DFT results

a-SiO2 slab with a surface OH concentration of 4.1 per nm², reaction O-H* + O-Zr(NEt2)3* → (O)2Zr(NEt2)2* + HNEt2 (later ligand exchange; following O-H* + Zr(NEt2)4 → O-Zr(NEt2)3* + HNEt2; the grafted Zr is bonded to one O of the surface), 1.45 nm² cell; r2SCAN+rVV10 (remark: may be largely strain; one patch of a glass that a learned potential made); zero-point correction to the reaction energy to the separated products: 0.00 eV
Si(110) capped by a monolayer of H, one on each topmost Si, etch step (*Si)(*SiH)SiI2 + I(g) → (*Si)SiI3 + *SiH• (I• breaking the Si-Si chain bond; once the site has reacted with 1 HI), 1.25 nm² cell; r2SCAN+rVV10 (remark: other bonds change too; without the halogen atom's spin-orbit coupling); zero-point contribution to the reaction energy, referenced to the separated reactants and taken to the product: -0.01 eV
amorphous Si3N4 substrate covered with NH2 at 4.3 per nm² and NH at 4.3 per nm², etch step (*N)SiF3 + HF(g) + H2O(g) → *NH + H2O(g) + SiF4(g) (HF breaking the last Si-N back bond, with H2O as the proton's relay; once the site has reacted with 2 HF), at the Si that starts bonded to F at 1.57, F at 1.58, F at 1.59 and N at 1.68 Å, whose 1.68 Å bond breaks, 1.16 nm² cell; r2SCAN+rVV10 (remark: its edge-sharing tetrahedra may be unusually reactive; one patch of a glass that a learned potential made; one site of one small amorphous model; the reference surface relaxed to a lower form; the surface is metastable, as it has a lower form); ZPE correction to the reaction energy (separated reactants → separated products): 0.09 eV